Calculated properties

Q: What does HISS give for an Au-for-Hf substitution (Au_{Hf}) in baddeleyite-type HfO₂ (M_tot = 0 μ_B at q = -1, M_tot = 1 μ_B at q = -2) (remark: such values missed their lab check)?
A: The vertical emission energy for radiative capture of an electron by the defect in charge state -1 is 1.09 eV and the vertical photoionization energy for electron emission from charge state -2 is 4.14 eV.

Task: estimate the HISS result for interstitial Fe next to interstitial H in diamond cubic Si [Fd-3m] (net spin 3 μB at charge +2 and 2 μB at charge +1, in a metastable form at charge +2) (remark: such values missed their lab check).
Answer: vertical emission energy for radiative capture of an electron by the defect in charge state +2 0.63 eV, vertical photoionization energy for electron emission from charge state +1 1.34 eV, E_em^vert (h⁺ capture, initial q = +1) 0.08 eV and vertical valence-band-to-defect transition energy, initial charge +2 0.80 eV

Q: What does HISS give for a vacancy of Ga next to a vacancy of N in wurtzite GaN [P63mc] (net spin 1 μB at charge +3 and 2 μB at charge +2) (remark: the spin is unsure; may be a broken-symmetry spin state; such values missed their lab check)?
A: The vertical emission energy for radiative capture of an electron by the defect in charge state +3 is 2.73 eV and the vertical valence-band-to-defect transition energy, initial charge +3 is 1.33 eV.

Task: estimate the HSE06 result for a vanadium-for-Si substitution in β-Si₃N₄ (M_tot = 1 μ_B at q = 0, M_tot = 2 μ_B at q = -1) (remark: such energies were too low in their lab check).
Answer: vertical emission energy for radiative capture of an electron by the defect in charge state 0 2.27 eV, vertical photoionization energy for electron emission from charge state -1 3.86 eV, E_em^vert (h⁺ capture, initial q = -1) 1.91 eV and vertical valence-band-to-defect transition energy, initial charge 0 3.50 eV